Computed values

Calculations on Al3B2GaN6 [P3m1, no. 156] (at 4 GPa) with PBEsol yield a lattice constant a of 2.940 Å, a lattice constant c of 14.40 Å, a density of 3.950 g/cm³, a mean distance to the nearest neighbour of 1.719 Å, a shortest distance from Al to its first shell of neighbours of 1.826 Å and a longest distance from Al to its first shell of neighbours of 1.883 Å.

With PBE+D3(BJ), we obtain for AlCl3 [C2/m, no. 12] a theoretical smallest direct gap of 5.226 eV.

With r2SCAN, we obtain for Au3S3Sb [R3c, no. 161] a theoretical band gap of 1.0 eV.

In experiments on unstrained C2SiTi3 (312 MAX phase, P63/mmc), a = 3.067, c = 17.671 Å. In experiments on unstrained C2SiTi3 (P63/mmc), the density is 4.51 g/cm³ (ceramic, bulk density, near fully dense, minor TiC and TiSi2, immersion). Calculations on C2SiTi3 MAX phase (+2.4% biaxial strain in the (0001) plane) with PBEsol yield a lattice constant a of 3.116 Å, a lattice constant c of 17.34 Å, a density of 4.456 g/cm³, a mean distance to the nearest neighbour of 2.213 Å, a shortest distance from Ti to its first shell of neighbours of 2.097 Å and a longest distance from Ti to its first shell of neighbours of 2.195 Å.

Calculations on MgO2Zn [Pmn21, no. 31] with rigid-ion Morse (force field) yield a volume of 12 Å³/atom.

Calculations on ScAlO3 [R3m] (-1% uniaxial strain along [11-20]) with PBEsol (remark: doubtful) yield an electron effective mass of 1.52 m_e.

Calculations on CdPb2SeTe2 [P-3m1, no. 164] with PBE yield a lattice constant a of 4.463 Å, a lattice constant c of 10.88 Å, a density of 7.619 g/cm³ and a mean distance to the nearest neighbour of 3.092 Å.

Calculations on FeNaO2 [R-3m, no. 166] (no spin) with WC (remark: doubtful: it includes the strain energy of another functional's geometry) yield an energy relative to the ferromagnetic start of 197.5 meV per Fe atom.

With SevenNet-l3i5 (machine-learned potential), we obtain for Co3MgO4 [Pm, no. 6] (remark: without LO-TO splitting) a highest zone-center phonon of 482 cm-1.

With r2SCAN, we obtain for NbMo2 [P-3m1] (+3.6% biaxial strain in the (0001) plane) a lattice constant a of 4.665 Å, a lattice constant c of 2.690 Å, a density of 9.329 g/cm³, a mean distance to the nearest neighbour of 2.690 Å, a shortest distance from Mo to its first shell of neighbours of 2.690 Å and a longest distance from Mo to its first shell of neighbours of 2.846 Å.

Calculations on N2SnZn [P-6m2, no. 187] with PBE+D3(BJ) yield a density of states within about 0.2 eV of the Fermi level of 0.203 states/eV per atom.

Calculations on GeN8Si5 [Pm, no. 6] (+1.5% biaxial strain in the (001) plane) with PBE yield a volume of 11 Å³/atom.